Computed values

Calculations on holes in ordered CuGaTe0.5Se1.5 (space group C2) with HSE06 + SOC yield a maximum PF/τ at 300 K of 7.2 ×10¹⁰ W/(m K² s), a maximum PF/τ at 600 K of 27 ×10¹⁰ W/(m K² s) and a maximum PF/τ at 900 K of 52 ×10¹⁰ W/(m K² s).
With HSE06 + SOC, we obtain for electrons in Rb2Se2 (space group P-62m) a maximum PF/τ at 300 K of 19 ×10¹⁰ W/(m K² s), a maximum PF/τ at 600 K of 50 ×10¹⁰ W/(m K² s) and a maximum PF/τ at 900 K of 80 ×10¹⁰ W/(m K² s).